Calculated properties

Q: What does RPBE give for Ir-substituting Mn at the [001] symmetric tilt Σ5 (310) grain boundary in CsCl-type IrAl (Γ = 1/0.85 atoms/nm²) (remark: not checked against measurements)?
A: The segregation energy at the most stable site, relative to a substitutional site in bulk IrAl (negative = favorable segregation) is 0.19 eV.